Simulation summary

## Pt8Cu (I4/mmm), neutral antisite Cu on the Pt sublattice (next to 2 Cu and 10 Pt), 27-atom cell, Pt-rich
SG4 results
remark: doubtful: it includes the strain energy of another functional's geometry
E_form: 0.20 eV

## Sc2Au6In (C2/m)
r2SCAN results
a: 5.018 Å
cell length b: 15.22 Å
unit cell dimension c: 5.044 Å
density: 13.72 g/cm^3
mean nearest-neighbour (NN) spacing: 2.864 Å
∠(a, c) of the conventional cell: 119.4 deg

## ZrIrSb (P-42m)
PBEsol results
heat of formation: -0.66 eV/atom

## W4STe7 (Cm), substitutional Bi impurity at the Te site (site 2 of 7), 1 in 14
r2SCAN results
remark: doubtful: it includes the strain energy of another functional's geometry
substitution energy E_sub: 1.55 eV

## Ba2IrO4 (I4/mmm), substitutional Ca impurity at the Ba site, 1 in 10
HSE06 results
remark: doubtful: the run may have ended in a false, metastable or unconverged electronic or spin state
density of states within about 0.4 eV of the Fermi energy: 0.294 states/eV per atom

## Li3CuCl4 (R3m), substitutional O impurity at the Cl site (site 4 of 4), 1 in 16
r2SCAN results
substitution energy E_sub: 0.93 eV

## CaP4 (010) surface (P21/c), 10.3 Å film
r2SCAN results
E_surf: 0.82 J/m²

## rock-salt ZrN (Fm-3m), substitutional Rh impurity at the Zr site, 1 in 16
HSE06 results
remark: doubtful
substitution energy E_sub: 4.27 eV

## MgGaAs (001) surface (C2), 15.0 Å film
r2SCAN results
remark: doubtful: the cell's symmetry or starting geometry may have kept it from a lower structure
vacuum work function: 3.27 eV

## CaAg2GeF8 (010) surface (Cmmm), 7.6 Å film
PBEsol results
E_vac − E_CBM: 4.44 eV

## Zr6GaBi2 (10-10) surface (P-62m), 6.6 Å film
HSE06 results
computed Eg: 0.00 eV

## Rh4Cu (110) surface (I4/m), 12.6 Å film
PBEsol results
vacuum work function: 4.91 eV

## K2HfH4F2 (Amm2)
SevenNet-l3i5 (machine-learned potential) results
heat of formation: -1.25 eV/atom

## SiO2 (I-42d), substitutional Fe impurity at the Si site, 6.25% Fe
r2SCAN results
total magnetic moment per cell: 4 μB
max. atomic spin moment ms: 3.101 μB

## Y2CuAl3 (11-20) surface (P3m1), 8.9 Å film
BEEF-vdW results
density of states within about 0.2 eV of the Fermi energy: 0.745 states/eV per atom

## La3In3Ga (P-1)
mBEEF results
density of states within about 0.4 eV of the Fermi energy: 0.803 states/eV per atom